First-principles data

[r2SCAN with HSE06 band edges] ZnO, substitutional Sb on the Zn site (remark: a further charge may be stable): highest stable charge = 3 e, lowest stable charge = 0.00 e
[DD-RSH-CAM] MgAl2O4 spinel in Fd-3m, N on O's site (remark: the carriers may be the host's own; a charge may not be stable; a further charge may be stable; this method missed its lab check): highest stable charge = 5 e
[HSE06 hybrid DFT] InSb, substitutional Cr on the In site (remark: this method missed its lab check): highest stable charge = 0.00 e, lowest stable charge = -1 e
[r2SCAN+rVV10 with HSE06 band edges] ZnTe, interstitial Mg (remark: a lower state may be missing): highest stable charge = 2 e